DFT results

When Pb$_{3}$Sn$_{2}$S$_{5}$ in C2/m (shear strain of +3.38% between the [100] and [010] directions) is calculated with LDA, the energy relative to the unstrained cell is 1.789 meV/atom and the shear stress is 0.685 GPa. We ran PBE on BaSrTi$_{2}$O$_{6}$ in Fm-3m (-1.6% axial strain in the [001] direction) and found that its energy relative to the unstrained cell is 2.661 meV/atom and its uniaxial stress, positive in tension is -4.218 GPa.